Calculated properties

Within r2SCAN, a Zr4CN3(10-10) slab (space group P-3m1) (13.8 Å thin film) is found to have a specific surface energy of 2.3 J m⁻².

an Ir2ZnAl(110) slab (space group Fm-3m) (6.3 Å thin film) was studied in WC (remark: doubtful: it includes the strain energy of another functional's geometry), where its specific surface energy equals 2.3 J m⁻².

Substitutional aluminum on the boron site in dinickel boride (space group I4/mcm) (12.5% Al-doped) was studied in AM05, where its density of states within about 0.4 eV of the Fermi energy equals 0.677 states/eV per atom.

A neutral selenium-on-sulfur antisite (site 3 of 3) in TaMoS3Se (space group P-3m1) (supercell size: 36 atoms, reference: pure elements) was studied in HSE06 (remark: doubtful: it includes the strain energy of another functional's geometry), where its formation energy equals 0.5 eV.

Within r2SCAN+SOC, the (11-20) surface of CuGeAsS (space group R3m) (7.6 Å film) (remark: doubtful: it includes the strain energy of another functional's geometry) is found to have a specific surface energy of 0.6 J m⁻².

Within HISS, substitutional selenium on the phosphorus site in BaPdCu5P2 (space group P4/mmm) (1 out of 8) is found to have a density of states within about 0.4 eV of the Fermi energy of 0.146 states/eV per atom.

Within PBEsol, the (100) surface of MnPt2Cu6 (space group C2/m) (21.0 Å film) (remark: not the ground state) is found to have a density of states within about 0.2 eV of the Fermi energy of 0.422 states/eV per atom, a DOS spin polarization near EF of -5.37 % and a maximum site-projected spin moment of 3.485 μB.

A neutral cadmium vacancy defect in CdIn2GeN4 (space group I-42m) (periodic cell with 32 atoms) was studied in HSE06, where its computed widest gap in the density of states around EF equals 1.252 eV, its computed HOMO-LUMO gap equals 1.252 eV, its M_tot per cell equals 2 μB and its maximum site-projected spin moment equals 0.381 μB.

Within r2SCAN, a neutral Sn vacancy (4-fold site) in Au4In3Sn2Sb (space group P3m1) (30-atom cell) is found to have a density of states within about 0.4 eV of the Fermi energy of 0.368 states/eV per atom.

Substitutional carbon on the nitrogen site (site 2 of 7) in Cr2Ti3Hf2N7 (space group R3m) (4.76% C-doped) was studied in r2SCAN, where its density of states within about 0.4 eV of the Fermi energy equals 0.287 states/eV per atom, its DOS spin polarization near EF equals -22.25 %, its M_tot per cell equals 13.51 μB and its maximum site-projected spin moment equals 2.525 μB.

Within r2SCAN, the (10-11) surface of Mn3Sn2 (space group R-3m) (4.5 Å film) (remark: not the ground state) is found to have a magnetic moment per atom of 2.4 μ_B/atom.

Within PBEsol, a MgIrZn(110) slab (space group I4mm) (8.9 Å thin film) is found to have a workfunction of 4.4 eV.